DFT results

r2SCAN+SOC predicts that K3AuC4N4 (space group R3c) has a formation energy from the elements of -0.27 eV per atom.
rSCAN predicts that In2Al2PBi3 (space group P3m1) (remark: doubtful: it includes the strain energy of another functional's geometry) has a formation energy from the elements of -0.10 eV per atom.
DFT-PBEsol predicts that KRb2Nb3O9 (space group P3m1) has a formation energy from the elements of -2.60 eV per atom.
DFT-PBEsol gives BaCuSbSe3 (space group P21/m) a formation energy from the elements of -0.84 eV per atom.
DFT-HSE06 predicts that Zn6HfO8 (space group Fm-3m) has a formation energy from the elements of -1.74 eV per atom.
PBEsol+D3(BJ) predicts that BaSrPCl (space group R3m) has a formation energy from the elements of -1.76 eV per atom.
DFT-PBEsol predicts that ZrRhPtIn (space group I-4m2) has a formation energy from the elements of -0.79 eV per atom.
DFT-PBEsol predicts that Cu2SiSTeSe (space group P21) has a formation energy from the elements of -0.23 eV per atom.
DFT-HSE06 gives In3SbTe2 (space group P-3m1) (remark: doubtful: it includes the strain energy of another functional's geometry) a formation energy from the elements of -0.26 eV per atom.
LAK gives Ti2RuNiAl2 (space group P-6m2) (remark: doubtful: it includes the strain energy of another functional's geometry) a formation energy from the elements of -0.51 eV per atom.
PET-OMAD-S (machine-learned potential) gives SrMg2InGe (space group I4mm) a formation energy from the elements of -0.40 eV per atom.
PET-OMat-S (machine-learned potential) gives In3GaP2Sb2 (space group C2/m) a formation energy from the elements of 0.05 eV per atom.
DFT-PBEsol gives NbRuZn (space group P63/mmc) a formation energy from the elements of 0.14 eV per atom.
DFT (LDA) gives AuCu2Sn (space group Amm2) (remark: doubtful: it includes the strain energy of another functional's geometry) a formation energy from the elements of 0.04 eV per atom.
SevenNet-0+D3(BJ) (machine-learned potential) predicts that HfZr3I8 (space group R3m) has a formation energy from the elements of -1.18 eV per atom.
DFT-PBEsol gives Na5LiO6 (space group Cm) a formation energy from the elements of -1.10 eV per atom.
DFT-PBEsol predicts that MgMo2Au3 (space group P4/mmm) has a formation energy from the elements of 0.01 eV per atom.
DFT (LDA) predicts that Hf4GaSi (space group I422) (remark: doubtful: it includes the strain energy of another functional's geometry) has a formation energy from the elements of -0.60 eV per atom.
PET-OMAD-S (machine-learned potential) gives MgCdHgSe3 (space group P-4m2) a formation energy from the elements of -0.65 eV per atom.
optB88-vdW gives Au3Cd (space group Pm-3m) a formation energy from the elements of -0.13 eV per atom.
SCAN gives Cs4GaI5 (space group I4) (remark: doubtful: it includes the strain energy of another functional's geometry) a formation energy from the elements of -1.56 eV per atom.
DFT-HSE06 gives TaW2Mo5 (space group I4/mmm) a formation energy from the elements of -0.08 eV per atom.
PET-MAD-S 1.6 (machine-learned potential) gives TaRu2Si (space group P4/mmm) a formation energy from the elements of -0.55 eV per atom.
optB88-vdW predicts that HfTiHg (space group P4/nmm) has a formation energy from the elements of 0.00 eV per atom.